Calculated properties

[DFT (r2SCAN)] Si2CN4 (silicon carbodiimide nitride) (Aea2), Pd-on-C substitution (remark: this charge state isn't settled): minimum Pd–N interatomic distance in charge state +2 = 1.79 Å, off-center displacement of Pd (charge state +2) = 1.26 Å, minimum Pd–N interatomic distance in charge state +1 = 1.84 Å, off-center displacement of Pd (charge state +1) = 1.27 Å, minimum Pd–N interatomic distance in charge state 0 = 1.81 Å, off-center displacement of Pd (charge state 0) = 1.11 Å